{"formula": "CuAu-type CuInSe2", "case": "-2% (001) biaxial strain", "xc": "r²SCAN", "energy relative to the unstrained cell [meV/atom]": 4.150, "mean in-plane stress, positive in tension [GPa]": -1.371}
{"formula": "SnSi4C5", "sg": "Cm", "case": "-1% uniaxial strain along [010]", "xc": "PET-OMAD-S (machine-learned potential)", "energy relative to the unstrained cell [meV/atom]": 1.292, "uniaxial stress, positive in tension [GPa]": -3.696}
{"formula": "L12 Ni3Fe", "sg": "Pm-3m, #221", "case": "-3% (001) biaxial strain", "xc": "MEAM (force field)", "energy relative to the unstrained cell [meV/atom]": 20.21, "mean in-plane stress, positive in tension [GPa]": -9.996}
{"formula": "S2 Sc1 Tl1", "sg": "P63/mmc, #194", "case": "-2% (10-10) biaxial strain", "xc": "PET-OMAD-S (machine-learned potential)", "energy relative to the unstrained cell [meV/atom]": 6.454, "mean in-plane stress, positive in tension [GPa]": -2.367}
{"formula": "ordered Sn0.5Si0.5O2", "sg": "P21, #4", "case": "uniaxial ε_[100] = +3.6%, ε_⊥ = 0", "xc": "MACE-MPA-0 (machine-learned potential)", "energy relative to the unstrained cell [meV/atom]": 3.749, "uniaxial stress, positive in tension [GPa]": 2.151}
{"formula": "Al1 F3", "sg": "Pm-3m, #221", "case": "+1% (001) biaxial strain", "xc": "PET-MAD-S 1.6 (machine-learned potential)", "energy relative to the unstrained cell [meV/atom]": 2.381, "mean in-plane stress, positive in tension [GPa]": 3.214}
{"formula": "Hf1 O6 Sn1 Zn2", "sg": "R3, #146", "case": "shear strain of +3% between the [0001] and [11-20] directions", "xc": "SevenNet-l3i5 (machine-learned potential)", "energy relative to the unstrained cell [meV/atom]": 2.189, "shear stress [GPa]": 1.981}
{"formula": "O4 Ti1 W1", "sg": "Cmmm, #65", "case": "[010] axis strained uniaxially by +3%", "xc": "PET-MAD-S 1.6 (machine-learned potential)", "energy relative to the unstrained cell [meV/atom]": 12.37, "uniaxial stress, positive in tension [GPa]": 11.90}
{"formula": "La1 O8 Ta2 Y1", "sg": "P2, #3", "case": "+2% equibiaxial strain in (010), other strain components zero", "xc": "GGA-PBEsol", "energy relative to the unstrained cell [meV/atom]": 11.89, "mean in-plane stress, positive in tension [GPa]": 7.486}
{"formula": "wurtzite AlAs", "case": "shear strain of +1.5% between the [0001] and [11-20] directions", "xc": "PET-OMat-S (machine-learned potential)", "energy relative to the unstrained cell [meV/atom]": 0.566, "shear stress [GPa]": 0.519}
{"formula": "Au1 Sn2 Zn2", "sg": "Ccc2, #37", "case": "[010] axis strained uniaxially by +1.5%", "xc": "GGA-PBE", "remark": "doubtful", "energy relative to the unstrained cell [meV/atom]": 0.641}
{"formula": "hcp Ru", "sg": "P63/mmc", "case": "-1% biaxial strain in the (0001) plane", "xc": "optB88-vdW", "remark": "doubtful", "energy relative to the unstrained cell [meV/atom]": 5.443}
{"formula": "In3GaTe2Se2", "sg": "P3m1", "case": "+0.8% biaxial strain in the (0001) plane", "xc": "PET-OMAD-S+D3(BJ) (machine-learned potential)", "energy relative to the unstrained cell [meV/atom]": 0.911, "mean in-plane stress, positive in tension [GPa]": 0.586}
{"formula": "Co1 Ge1 Mg1 O4", "sg": "Imma, #74", "case": "+0.5% (010) biaxial strain", "xc": "MACE-MPA-0 (machine-learned potential)", "energy relative to the unstrained cell [meV/atom]": 0.455, "mean in-plane stress, positive in tension [GPa]": 1.364}
{"formula": "ordered Ge2.5Si0.5N4", "sg": "R-3m, #166", "case": "uniaxial ε_[1-100] = -3.6%, ε_⊥ = 0", "xc": "r²SCAN", "energy relative to the unstrained cell [meV/atom]": 23.79, "uniaxial stress, positive in tension [GPa]": -21.92}
{"formula": "As1 Ga3 P2", "sg": "P3m1, #156", "case": "shear strain of +3% between the [11-20] and [0001] directions", "xc": "CHGNet 0.3.0 (machine-learned potential)", "energy relative to the unstrained cell [meV/atom]": 0.702, "shear stress [GPa]": 0.355}